Computed values

With HSE06+D3(BJ), we obtain for a neutral vacancy on the N sublattice (VN) (site 4 of 4) in GeSi$_2$N$_4$ (P2$_1$/m, No. 11) (28-site supercell) (remark: doubtful) a total spin moment m$_s$ of the cell of 0.012 Bohr magnetons and a largest atomic spin magnetic moment of 0.002 Bohr magnetons.

Calculations on Hg substituting for Li (site 2 of 2) in Li4AgCl5 (R-3m) (1 in 12) with PBE+D3 (remark: doubtful) yield a total spin moment m$_s$ of the cell of 0.123 Bohr magnetons and a largest atomic spin magnetic moment of 0.042 Bohr magnetons.